Simulation summary

Within DFT-PBEsol, the (11-20) facet of ordered Hg₀.₅Zn₀.₅S₀.₇₅Te₀.₂₅ (P3m1, trigonal) (10.1 Å thick layer) is found to have a VBM depth below vacuum of 5.05 eV.
The (010) facet of Cd₂P₃I (C2/c, monoclinic) (13.9 Å thick layer) was studied in optB86b-vdW, where its VBM depth below vacuum equals 4.68 eV.
Within DFT-HSE06, the (11-20) facet of CdGa₂HfO₆ (P-3m1, trigonal) (3.4 Å thick layer) is found to have a VBM depth below vacuum of 7.60 eV.
The (010) facet of ordered In₀.₄Ga₀.₆P₀.₈As₀.₂ (Cm, monoclinic) (8.0 Å thick layer) was studied in MS-PBEl, where its VBM depth below vacuum equals 5.23 eV.
The (10-10) facet of Be₃N₂ (P6₃/mmc, hexagonal) (9.8 Å thick layer) was studied in DFT-r2SCAN, where its VBM depth below vacuum equals 5.15 eV.
The (010) facet of ordered In₀.₆Ga₀.₄As₀.₈Sb₀.₂ (Cm, monoclinic) (4.2 Å thick layer) was studied in DFT (LDA), where its VBM depth below vacuum equals 5.24 eV.
Within r²SCAN+rVV10, a two-dimensional (2D) nanosheet of ScTeI (Pmmn, orthorhombic) (thickness of 2 layers) is found to have a VBM depth below vacuum of 5.45 eV.
The (010) facet of ordered PbS₀.₂Se₀.₄Te₀.₄ (Imm2, orthorhombic) (9.3 Å thick layer) was studied in DFT-PBEsol, where its VBM depth below vacuum equals 4.44 eV.
The (11-20) facet of Pb₃SnS₃Se (R3m, rhombohedral) (8.4 Å thick layer) was studied in HISS+SOC, where its VBM depth below vacuum equals 5.05 eV.
Within DFT-r2SCAN, a (11-20)-oriented slab of MgSn₂As₂ (approximately 8 Å thick, indexed in the ordered unit cell, with Zn on the outermost Sn sites) is found to have a VBM depth below vacuum of 4.80 eV.
The (111) surface of Fr2PdBr6 (Fm-3m) (18.6 Å film) was studied in r²SCAN+D3(BJ)+SOC, where its VBM depth below vacuum equals 6.22 eV.
The (11-20) facet of ordered Cd₀.₂Zn₀.₈S₀.₄Te₀.₆ (R3m, rhombohedral) (6.2 Å thick layer) was studied in DFT-r2SCAN, where its VBM depth below vacuum equals 5.72 eV.
Within DFT-PBEsol, the (11-20) facet of ordered GaP₀.₅As₀.₅ (R-3m, rhombohedral) (9.8 Å thick layer) is found to have a VBM depth below vacuum of 4.95 eV.
The (11-20) facet of Na₄AgI₅ (R-3m, rhombohedral) (4.5 Å thick layer) was studied in DFT (LDA), where its VBM depth below vacuum equals 5.39 eV.
The (100) facet of tetragonal perovskite CsSrCl₃ (11.6 Å thick layer) was studied in DFT-HSE06, where its VBM depth below vacuum equals 7.70 eV.
S on the Te site (next to 3 Sb) in a sheet of ScSbSe₂Te (1 of 6 replaced) was studied in DFT-r2SCAN (remark: doubtful), where its VBM depth below vacuum equals 5.07 eV.
The (010) surface of Cu2ZnSiSSe3 (Cm) (3.8 Å film) was studied in r²SCAN+rVV10, where its VBM depth below vacuum equals 5.67 eV.
The (010) facet of ordered Mg₀.₅Cd₀.₅S (Cm, monoclinic) (8.1 Å thick layer) was studied in TASK, where its VBM depth below vacuum equals 6.59 eV.
Within DFT-r2SCAN, the (110) facet of Rb₂TeO₂F₄ (C2/m, monoclinic) (5.2 Å thick layer) is found to have a VBM depth below vacuum of 5.73 eV.
A two-dimensional (2D) nanosheet of CaO₄Cl₂ was studied in r²SCAN+rVV10, where its VBM depth below vacuum equals 5.08 eV.
Within HISS+SOC, the (100) facet of ordered In₀.₂Ga₀.₈As (I-4m2, tetragonal) (4.1 Å thick layer) is found to have a VBM depth below vacuum of 5.74 eV.
Within HSE12s, the (001) surface of KNO2 (P21/c) (10.1 Å film) is found to have a VBM depth below vacuum of 6.47 eV.
Within r²SCAN+D3(BJ)-ATM, the (10-11) facet of RaAs₂O₆ (P-31m, trigonal) (10.4 Å thick layer) is found to have a VBM depth below vacuum of 6.88 eV.
The (10-10) facet of Ba₂SrS₃ (P-3m1, trigonal) (11.4 Å thick layer) was studied in AM05, where its VBM depth below vacuum equals 3.11 eV.
The (001) surface of Pb7Se6Te (C2/m) (9.6 Å film) was studied in r²SCAN+SOC, where its VBM depth below vacuum equals 4.65 eV.
Within DFT-r2SCAN, the (001) facet of CsZnBr₃ (C2/m, monoclinic) (11.6 Å thick layer) is found to have a VBM depth below vacuum of 6.56 eV.
The (100) facet of MnAg₃S₄ (I-42m, tetragonal) (5.6 Å thick layer) was studied in DFT (LDA), where its VBM depth below vacuum equals 5.28 eV.
Within DFT (LDA), the (11-20) facet of InBiTe₂ (R3m, rhombohedral) (13.1 Å thick layer) is found to have a VBM depth below vacuum of 4.78 eV.
Within DFT (LDA), a two-dimensional (2D) nanosheet of Hf₂SnSSe₅ (Cm, monoclinic) (thickness of 2 layers) is found to have a VBM depth below vacuum of 6.06 eV.
The (100) surface of ScIn3GaN5 (Imm2) (6.9 Å film) was studied in DFT-HSE06 (remark: doubtful: the cells may differ in a second way, such as a distortion that only some of them made, so their differences needn't come from the stated change), where its VBM depth below vacuum equals 5.46 eV.
Within DFT (LDA), the (110) surface of Sr2CaIn2As4 (C2/m) (8.1 Å film) is found to have a VBM depth below vacuum of 4.45 eV.
A (11-20)-oriented slab of ScInS₂ (approximately 7 Å thick, indexed in the ordered unit cell, with Se on the outermost S sites) was studied in DFT-PBEsol, where its VBM depth below vacuum equals 4.75 eV.